At the DFT (r2SCAN) level, an O atom (bonded to 1 Ga and 3 Zn; 3.50 Å from the defect) at an O vacancy (charge 0; the missing O was bonded to 4 Zn; nearest metals Zn at 1.4 Å, Zn at 1.4 Å, Zn at 1.7 Å, Zn at 3.1 Å and Zn at 3.4 Å) in amorphous Ga-Zn-O with Ga:Zn = 1:2 (remark: not checked against measurements; a learned potential made the glass; with the core hole its sign may differ) shows an initial-state O 1s core-level binding energy shift relative to the O average in the defect-free film of 0.00 eV and an initial-state O 1s core-level binding energy shift relative to the same atom in the defect-free structure of -0.11 eV.
At the DFT (r2SCAN) level, an O atom (neighbours Ga at 1.90 Å (which has 4 O), Zn at 2.03 Å (4 O), In at 2.08 Å (4 O), In at 2.41 Å (5 O); 2.58 Å from the defect) at an O vacancy (charge +2; the missing O was bonded to 4 In; nearest metals In at 2.0 Å, In at 2.3 Å, In at 2.3 Å, In at 2.4 Å and Ga at 3.8 Å) in amorphous In-Ga-Zn oxide (In:Ga:Zn = 2:3:1) (remark: not checked against measurements; a learned potential made the glass; includes a lasting rearrangement of the glass; without the cell's charged background, about 0.2 eV higher per unit of positive charge; with the core hole its sign may differ) shows an initial-state O 1s core-level binding energy shift relative to the O average in the defect-free film of 0.97 eV and an initial-state O 1s core-level binding energy shift relative to the same atom in the defect-free structure of 0.80 eV.
According to DFT (r2SCAN), an O atom (bonded to 1 In and 2 Ga; 2.32 Å from the defect) at interstitial H (charge -1; as H on metal; nearest metals Ga at 1.6 Å, Ga at 1.8 Å, Ga at 2.9 Å, Ga at 3.1 Å and In at 3.2 Å) in amorphous In-Ga-O with In:Ga = 1:2 (remark: not checked against measurements; a learned potential made the glass; usually not the lowest form at this charge; includes a lasting rearrangement of the glass; without the cell's charged background, about 0.2 eV higher per unit of positive charge; with the core hole its sign may differ) has an initial-state O 1s core-level binding energy shift relative to the O average in the defect-free film of 0.25 eV and an initial-state O 1s core-level binding energy shift relative to the same atom in the defect-free structure of -0.32 eV.
According to DFT (r2SCAN), an O atom (bonded to 1 Ga and 2 Zn; 3.58 Å from the defect) at an O vacancy (charge +2; the missing O was bonded to 2 Ga and 2 Zn; nearest metals Ga at 1.9 Å, Zn at 2.2 Å, Zn at 2.3 Å, Ga at 3.3 Å and Zn at 3.6 Å) in amorphous Ga-Zn-O with Ga:Zn = 1:1 (remark: not checked against measurements; a learned potential made the glass; includes a lasting rearrangement of the glass; without the cell's charged background, about 0.2 eV higher per unit of positive charge; with the core hole its sign may differ) has an initial-state O 1s core-level binding energy shift relative to the O average in the defect-free film of -0.30 eV and an initial-state O 1s core-level binding energy shift relative to the same atom in the defect-free structure of -0.29 eV.
According to DFT (r2SCAN), an O atom (bonded to 2 Ga and 1 Zn; 3.39 Å from the defect) at an O vacancy holding two H (charge 0; as two H on metals; the missing O was bonded to 3 Ga; nearest metals Ga at 1.7 Å, Ga at 1.9 Å, Ga at 2.3 Å, Ga at 3.3 Å and Ga at 3.4 Å) in amorphous Ga-Zn-O with Ga:Zn = 5:1 (remark: not checked against measurements; a learned potential made the glass; with the core hole its sign may differ) has an initial-state O 1s core-level binding energy shift relative to the O average in the defect-free film of 0.27 eV and an initial-state O 1s core-level binding energy shift relative to the same atom in the defect-free structure of 0.00 eV.
According to DFT (r2SCAN), an O atom (neighbours Zn at 1.96 Å (which has 5 O), In at 2.07 Å (5 O), In at 2.25 Å (6 O), In at 2.30 Å (6 O)) in amorphous In-Zn-O with In:Zn = 2:1 (defect-free, quenched sample 5) (remark: not checked against measurements; a learned potential made the glass) has an initial-state O 1s core-level binding energy shift relative to the O average in the defect-free film of -0.17 eV.
According to DFT (r2SCAN), an O atom (bonded to 4 In; 3.38 Å from the defect) at interstitial H (charge -1; as a hydroxyl; nearest metals In at 2.7 Å, In at 2.8 Å, Zn at 2.9 Å, In at 3.2 Å and In at 3.3 Å) in amorphous In-Ga-Zn oxide (In:Ga:Zn = 10:1:1) (remark: not checked against measurements; a learned potential made the glass; it may ionize in a larger cell; metals trap two of the electrons, and in HSE06 such forms are almost never as stable as charge +1; without the cell's charged background, about 0.2 eV higher per unit of positive charge; with the core hole its sign may differ) has an initial-state O 1s core-level binding energy shift relative to the O average in the defect-free film of -0.09 eV and an initial-state O 1s core-level binding energy shift relative to the same atom in the defect-free structure of -0.06 eV.
At the DFT (r2SCAN) level, an O atom (bonded to 3 In and 1 Zn; 2.83 Å from the defect) at an O vacancy (charge +2; the missing O was bonded to 1 In and 3 Zn; nearest metals Zn at 1.9 Å, Zn at 2.1 Å, In at 2.5 Å, Zn at 2.6 Å and Zn at 3.1 Å) in amorphous In-Ga-Zn oxide (In:Ga:Zn = 2:1:3) (remark: not checked against measurements; a learned potential made the glass; without the cell's charged background, about 0.2 eV higher per unit of positive charge; with the core hole its sign may differ) shows an initial-state O 1s core-level binding energy shift relative to the O average in the defect-free film of 0.23 eV and an initial-state O 1s core-level binding energy shift relative to the same atom in the defect-free structure of 0.35 eV.
At the DFT (r2SCAN) level, an O atom (bonded to 2 In and 1 Ga; to 3 In and 1 Ga without the defect; 1.73 Å from the defect) at interstitial H (charge -1; as a hydroxyl; nearest metals Ga at 2.4 Å, In at 2.5 Å, Ga at 2.7 Å, Zn at 2.7 Å and In at 2.7 Å) in amorphous mixed oxide of indium, gallium and zinc in the atomic proportions 2:1:1 (remark: not checked against measurements; a learned potential made the glass; metals trap two of the electrons, and in HSE06 such forms are almost never as stable as charge +1; includes a lasting rearrangement of the glass; without the cell's charged background, about 0.2 eV higher per unit of positive charge; with the core hole its sign may differ) shows an initial-state O 1s core-level binding energy shift relative to the O average in the defect-free film of 0.23 eV and an initial-state O 1s core-level binding energy shift relative to the same atom in the defect-free structure of -0.04 eV.
According to DFT (r2SCAN), an O atom (bonded to 2 In and 1 Ga; 3.09 Å from the defect) at an O vacancy with one H 2.2 Å away (charge -1; as H on metal; the missing O was bonded to 1 In, 1 Ga and 1 Zn; the metals nearest to the vacant site are In at 1.6 Å, Ga at 1.7 Å, Zn at 2.5 Å, Zn at 2.7 Å and Ga at 3.7 Å) in amorphous InGaZnO4 (remark: not checked against measurements; a learned potential made the glass; metals trap two of the electrons, and in HSE06 such forms are almost never as stable as charge +1; without the cell's charged background, about 0.2 eV higher per unit of positive charge; with the core hole its sign may differ) has an initial-state O 1s core-level binding energy shift relative to the O average in the defect-free film of 0.20 eV and an initial-state O 1s core-level binding energy shift relative to the same atom in the defect-free structure of -0.22 eV.
At the DFT (r2SCAN) level, an O atom (bonded to 3 Ga; 2.21 Å from the defect) at an O vacancy holding two H (charge +2; as one H on metal and a hydroxyl; the missing O was bonded to 3 Ga; nearest metals Ga at 1.8 Å, Ga at 1.9 Å, Ga at 2.3 Å, Ga at 3.0 Å and Ga at 3.7 Å) in amorphous Ga2O3 (remark: not checked against measurements; a learned potential made the glass; without the cell's charged background, about 0.2 eV higher per unit of positive charge; with the core hole its sign may differ) shows an initial-state O 1s core-level binding energy shift relative to the O average in the defect-free film of 0.73 eV and an initial-state O 1s core-level binding energy shift relative to the same atom in the defect-free structure of 0.27 eV.
According to DFT (r2SCAN), an O atom (bonded to 2 In and 1 Ga; 2.58 Å from the defect) at an O vacancy holding two H (charge 0; as two H on metals; the missing O was bonded to 2 In, 1 Ga and 1 Zn; nearest metals In at 2.0 Å, In at 2.2 Å, Ga at 2.3 Å, Zn at 2.8 Å and Ga at 3.3 Å) in amorphous mixed oxide of indium, gallium and zinc in the atomic proportions 3:1:2 (remark: not checked against measurements; a learned potential made the glass; includes a lasting rearrangement of the glass; with the core hole its sign may differ) has an initial-state O 1s core-level binding energy shift relative to the O average in the defect-free film of 0.28 eV and an initial-state O 1s core-level binding energy shift relative to the same atom in the defect-free structure of 0.06 eV.
At the DFT (r2SCAN) level, an O atom (bonded to 2 In and 2 Ga; 3.41 Å from the defect) at interstitial H (charge -1; as H on metal; nearest metals Zn at 1.7 Å, Zn at 1.8 Å, Ga at 3.1 Å, Zn at 3.1 Å and Ga at 3.2 Å) in amorphous mixed oxide of indium, gallium and zinc in the atomic proportions 3:2:1 (remark: not checked against measurements; a learned potential made the glass; usually not the lowest form at this charge; without the cell's charged background, about 0.2 eV higher per unit of positive charge; with the core hole its sign may differ) shows an initial-state O 1s core-level binding energy shift relative to the O average in the defect-free film of 0.30 eV and an initial-state O 1s core-level binding energy shift relative to the same atom in the defect-free structure of 0.06 eV.
At the DFT (r2SCAN) level, an O atom (bonded to 3 Ga; 2.50 Å from the defect) at interstitial H (charge -1; as H on metal; nearest metals Ga at 1.6 Å, Ga at 2.3 Å, Ga at 2.4 Å, Ga at 2.9 Å and In at 3.2 Å) in amorphous In-Ga-O with In:Ga = 1:5 (remark: not checked against measurements; a learned potential made the glass; usually not the lowest form at this charge; without the cell's charged background, about 0.2 eV higher per unit of positive charge; with the core hole its sign may differ) shows an initial-state O 1s core-level binding energy shift relative to the O average in the defect-free film of -0.12 eV and an initial-state O 1s core-level binding energy shift relative to the same atom in the defect-free structure of 0.09 eV.
At the DFT (r2SCAN) level, an O atom (bonded to 4 Zn; 2.82 Å from the defect) at interstitial H (charge -1; as H on metal; nearest metals Zn at 1.6 Å, Zn at 1.7 Å, Zn at 2.8 Å, Zn at 2.8 Å and Ga at 2.9 Å) in amorphous mixed oxide of indium, gallium and zinc in the atomic proportions 1:3:6 (remark: not checked against measurements; a learned potential made the glass; usually not the lowest form at this charge; includes a lasting rearrangement of the glass; without the cell's charged background, about 0.2 eV higher per unit of positive charge; with the core hole its sign may differ) shows an initial-state O 1s core-level binding energy shift relative to the O average in the defect-free film of -0.37 eV and an initial-state O 1s core-level binding energy shift relative to the same atom in the defect-free structure of -0.20 eV.
At the DFT (r2SCAN) level, an O atom (bonded to 4 In; 2.88 Å from the defect) at an O vacancy holding two H (charge 0; as two H on metals; the missing O was bonded to 2 In and 1 Zn; nearest metals Zn at 1.9 Å, In at 2.2 Å, In at 2.4 Å, Zn at 3.2 Å and In at 3.4 Å) in amorphous In-Zn-O with In:Zn = 5:1 (remark: not checked against measurements; a learned potential made the glass; the structure isn't a minimum in HSE06; with the core hole its sign may differ) shows an initial-state O 1s core-level binding energy shift relative to the O average in the defect-free film of 0.03 eV and an initial-state O 1s core-level binding energy shift relative to the same atom in the defect-free structure of -0.19 eV.
According to DFT (r2SCAN), an O atom (neighbours Zn at 1.96 Å (which has 4 O), Zn at 2.02 Å (3 O), Zn at 2.09 Å (4 O), In at 2.23 Å (6 O); 2.58 Å from the defect) at interstitial H (charge -1; as H on metal; nearest metals Zn at 1.6 Å, Zn at 1.7 Å, Zn at 2.7 Å, In at 2.9 Å and Zn at 3.2 Å) in amorphous In-Zn oxide (In:Zn = 1:3) (remark: not checked against measurements; a learned potential made the glass; usually not the lowest form at this charge; includes a lasting rearrangement of the glass; without the cell's charged background, about 0.2 eV higher per unit of positive charge; with the core hole its sign may differ) has an initial-state O 1s core-level binding energy shift relative to the O average in the defect-free film of -0.24 eV and an initial-state O 1s core-level binding energy shift relative to the same atom in the defect-free structure of -0.46 eV.
According to DFT (r2SCAN), an O atom (bonded to 3 In and 1 Ga; to 4 In and 1 Ga without the defect; 3.13 Å from the defect) at interstitial H (charge -1; as H on metal; nearest metals In at 1.8 Å, In at 1.9 Å, In at 2.9 Å, In at 3.0 Å and Ga at 3.7 Å) in amorphous In-Ga-O with In:Ga = 2:1 (remark: not checked against measurements; a learned potential made the glass; usually not the lowest form at this charge; without the cell's charged background, about 0.2 eV higher per unit of positive charge; with the core hole its sign may differ) has an initial-state O 1s core-level binding energy shift relative to the O average in the defect-free film of -0.23 eV and an initial-state O 1s core-level binding energy shift relative to the same atom in the defect-free structure of -0.31 eV.
According to DFT (r2SCAN), an O atom (bonded to 2 In and 1 Zn; 2.85 Å from the defect) at interstitial H (charge -1; as H on metal; nearest metals Zn at 1.6 Å, In at 2.0 Å, In at 3.3 Å, In at 3.3 Å and Zn at 3.4 Å) in amorphous In-Ga-Zn oxide (In:Ga:Zn = 5:1:6) (remark: not checked against measurements; a learned potential made the glass; usually not the lowest form at this charge; without the cell's charged background, about 0.2 eV higher per unit of positive charge; with the core hole its sign may differ) has an initial-state O 1s core-level binding energy shift relative to the O average in the defect-free film of -0.55 eV and an initial-state O 1s core-level binding energy shift relative to the same atom in the defect-free structure of -0.13 eV.
According to DFT (r2SCAN), an O atom (bonded to 2 Ga and 1 Zn; 3.43 Å from the defect) at an O vacancy with one H 4.2 Å away (charge -1; as H on metal; the missing O was bonded to 4 Zn; the metals nearest to the vacant site are Zn at 1.5 Å, Zn at 1.7 Å, In at 2.1 Å, Zn at 2.7 Å and Zn at 3.3 Å) in amorphous mixed oxide of indium, gallium and zinc in the atomic proportions 1:1:4 (remark: not checked against measurements; a learned potential made the glass; it may ionize in a larger cell; metals trap two of the electrons, and in HSE06 such forms are almost never as stable as charge +1; without the cell's charged background, about 0.2 eV higher per unit of positive charge; with the core hole its sign may differ) has an initial-state O 1s core-level binding energy shift relative to the O average in the defect-free film of 0.06 eV and an initial-state O 1s core-level binding energy shift relative to the same atom in the defect-free structure of -0.04 eV.
At the DFT (r2SCAN) level, an O atom (bonded to 1 In, 1 Ga and 1 Zn; 3.36 Å from the defect) at interstitial H (charge +1; as a hydroxyl; nearest metals Ga at 2.3 Å, In at 2.8 Å, Ga at 3.0 Å, Zn at 3.1 Å and Ga at 3.2 Å) in amorphous mixed oxide of indium, gallium and zinc in the atomic proportions 1:4:1 (remark: not checked against measurements; a learned potential made the glass; includes a lasting rearrangement of the glass; without the cell's charged background, about 0.2 eV higher per unit of positive charge; with the core hole its sign may differ) shows an initial-state O 1s core-level binding energy shift relative to the O average in the defect-free film of -0.57 eV and an initial-state O 1s core-level binding energy shift relative to the same atom in the defect-free structure of -0.01 eV.
At the DFT (r2SCAN) level, an O atom (bonded to 2 In and 2 Zn; to 1 In and 2 Zn without the defect; 2.86 Å from the defect) at interstitial H (charge -1; as H on metal; nearest metals In at 1.8 Å, In at 1.9 Å, Zn at 2.9 Å, Zn at 3.0 Å and Zn at 3.2 Å) in amorphous In-Zn-O with In:Zn = 1:1 (remark: not checked against measurements; a learned potential made the glass; usually not the lowest form at this charge; without the cell's charged background, about 0.2 eV higher per unit of positive charge; with the core hole its sign may differ) shows an initial-state O 1s core-level binding energy shift relative to the O average in the defect-free film of -0.03 eV and an initial-state O 1s core-level binding energy shift relative to the same atom in the defect-free structure of -0.11 eV.
At the DFT (r2SCAN) level, an O atom (bonded to 1 In, 1 Ga and 1 Zn; 3.88 Å from the defect) at interstitial H (charge +1; as a hydroxyl; nearest metals Zn at 2.6 Å, In at 2.6 Å, In at 2.7 Å, In at 2.7 Å and In at 2.8 Å) in amorphous mixed oxide of indium, gallium and zinc in the atomic proportions 5:1:3 (remark: not checked against measurements; a learned potential made the glass; without the cell's charged background, about 0.2 eV higher per unit of positive charge; with the core hole its sign may differ) shows an initial-state O 1s core-level binding energy shift relative to the O average in the defect-free film of -0.69 eV and an initial-state O 1s core-level binding energy shift relative to the same atom in the defect-free structure of -0.01 eV.
At the DFT (r2SCAN) level, an O atom (bonded to 2 In and 2 Zn; 2.75 Å from the defect) at an O vacancy (charge +2; the missing O was bonded to 2 In, 1 Ga and 1 Zn; nearest metals Ga at 1.6 Å, Zn at 1.9 Å, In at 2.5 Å, In at 2.7 Å and In at 3.3 Å) in amorphous In-Ga-Zn oxide (In:Ga:Zn = 2:1:2) (remark: not checked against measurements; a learned potential made the glass; includes a lasting rearrangement of the glass; without the cell's charged background, about 0.2 eV higher per unit of positive charge; with the core hole its sign may differ) shows an initial-state O 1s core-level binding energy shift relative to the O average in the defect-free film of 0.19 eV and an initial-state O 1s core-level binding energy shift relative to the same atom in the defect-free structure of 0.24 eV.
According to DFT (r2SCAN), an O atom (bonded to 1 In, 1 Ga and 1 Zn; 3.74 Å from the defect) at an O vacancy with one H 2.7 Å away (charge -1; as H on metal; the missing O was bonded to 2 In and 1 Ga; the metals nearest to the vacant site are In at 1.5 Å, Ga at 1.7 Å, In at 2.9 Å, Zn at 3.2 Å and In at 3.3 Å) in amorphous mixed oxide of indium, gallium and zinc in the atomic proportions 3:1:1 (remark: not checked against measurements; a learned potential made the glass; metals trap two of the electrons, and in HSE06 such forms are almost never as stable as charge +1; includes a lasting rearrangement of the glass; without the cell's charged background, about 0.2 eV higher per unit of positive charge; with the core hole its sign may differ) has an initial-state O 1s core-level binding energy shift relative to the O average in the defect-free film of -0.09 eV and an initial-state O 1s core-level binding energy shift relative to the same atom in the defect-free structure of -0.10 eV.
At the DFT (r2SCAN) level, an O atom (bonded to 1 Ga and 2 Zn; 3.63 Å from the defect) at an O vacancy holding one H (charge +1; as H on metal; the missing O was bonded to 1 Ga and 3 Zn; nearest metals Ga at 1.7 Å, Zn at 2.0 Å, Zn at 2.3 Å, Zn at 2.4 Å and Zn at 3.4 Å) in amorphous Ga-Zn oxide (Ga:Zn = 1:5) (remark: not checked against measurements; a learned potential made the glass; without the cell's charged background, about 0.2 eV higher per unit of positive charge; with the core hole its sign may differ) shows an initial-state O 1s core-level binding energy shift relative to the O average in the defect-free film of -0.08 eV and an initial-state O 1s core-level binding energy shift relative to the same atom in the defect-free structure of 0.10 eV.
According to DFT (r2SCAN), an O atom (bonded to 4 Zn; 3.09 Å from the defect) at an O vacancy holding one H (charge +1; as H on metal; the missing O was bonded to 1 In and 3 Zn; nearest metals Zn at 2.0 Å, Zn at 2.2 Å, In at 2.6 Å, Zn at 2.7 Å and Zn at 3.2 Å) in amorphous In-Zn-O with In:Zn = 1:5 (remark: not checked against measurements; a learned potential made the glass; without the cell's charged background, about 0.2 eV higher per unit of positive charge; with the core hole its sign may differ) has an initial-state O 1s core-level binding energy shift relative to the O average in the defect-free film of -0.35 eV and an initial-state O 1s core-level binding energy shift relative to the same atom in the defect-free structure of 0.04 eV.
According to DFT (r2SCAN), an O atom (bonded to 2 In and 1 Zn; 3.53 Å from the defect) at an O vacancy (charge 0; the missing O was bonded to 1 Ga and 2 Zn; nearest metals Zn at 1.6 Å, Ga at 1.6 Å, Zn at 2.1 Å, Zn at 3.3 Å and Ga at 3.3 Å) in amorphous mixed oxide of indium, gallium and zinc in the atomic proportions 1:1:2 (remark: not checked against measurements; a learned potential made the glass; includes a lasting rearrangement of the glass; with the core hole its sign may differ) has an initial-state O 1s core-level binding energy shift relative to the O average in the defect-free film of -0.81 eV and an initial-state O 1s core-level binding energy shift relative to the same atom in the defect-free structure of -0.03 eV.
At the DFT (r2SCAN) level, an O atom (bonded to 1 In, 1 Ga and 1 Zn; 2.71 Å from the defect) at interstitial H (charge -1; as H on metal; nearest metals Ga at 1.6 Å, Zn at 2.1 Å, In at 2.8 Å, Zn at 3.0 Å and Zn at 3.2 Å) in amorphous mixed oxide of indium, gallium and zinc in the atomic proportions 1:2:1 (remark: not checked against measurements; a learned potential made the glass; usually not the lowest form at this charge; without the cell's charged background, about 0.2 eV higher per unit of positive charge; with the core hole its sign may differ) shows an initial-state O 1s core-level binding energy shift relative to the O average in the defect-free film of -0.37 eV and an initial-state O 1s core-level binding energy shift relative to the same atom in the defect-free structure of -0.07 eV.
At the DFT (r2SCAN) level, an O atom (bonded to 3 In and 1 Ga; 3.83 Å from the defect) at interstitial H (charge +1; as a hydroxyl; nearest metals In at 2.7 Å, In at 2.7 Å, In at 2.8 Å, In at 2.9 Å and In at 3.0 Å) in amorphous In-Ga oxide (In:Ga = 3:1) (remark: not checked against measurements; a learned potential made the glass; includes a lasting rearrangement of the glass; without the cell's charged background, about 0.2 eV higher per unit of positive charge; with the core hole its sign may differ) shows an initial-state O 1s core-level binding energy shift relative to the O average in the defect-free film of 0.42 eV and an initial-state O 1s core-level binding energy shift relative to the same atom in the defect-free structure of 0.00 eV.
According to DFT (r2SCAN), an O atom (neighbours In at 2.07 Å (which has 5 O), In at 2.14 Å (4 O), In at 2.20 Å (6 O); 2.36 Å from the defect) at an O vacancy (charge +2; the missing O was bonded to 4 In; nearest metals In at 2.2 Å, In at 2.5 Å, In at 2.5 Å, In at 2.6 Å and In at 3.1 Å) in amorphous mixed oxide of indium, gallium and zinc in the atomic proportions 4:1:1 (remark: not checked against measurements; a learned potential made the glass; without the cell's charged background, about 0.2 eV higher per unit of positive charge; with the core hole its sign may differ) has an initial-state O 1s core-level binding energy shift relative to the O average in the defect-free film of 0.67 eV and an initial-state O 1s core-level binding energy shift relative to the same atom in the defect-free structure of 0.61 eV.
According to DFT (r2SCAN), an O atom (bonded to 2 In and 1 Ga; 3.10 Å from the defect) at an O vacancy (charge +2; the missing O was bonded to 1 In, 1 Ga and 1 Zn; nearest metals In at 2.3 Å, Zn at 2.7 Å, Zn at 2.7 Å, Ga at 3.2 Å and Ga at 3.4 Å) in amorphous In-Ga-Zn oxide (In:Ga:Zn = 4:2:3) (remark: not checked against measurements; a learned potential made the glass; includes a lasting rearrangement of the glass; without the cell's charged background, about 0.2 eV higher per unit of positive charge; with the core hole its sign may differ) has an initial-state O 1s core-level binding energy shift relative to the O average in the defect-free film of 0.03 eV and an initial-state O 1s core-level binding energy shift relative to the same atom in the defect-free structure of -0.18 eV.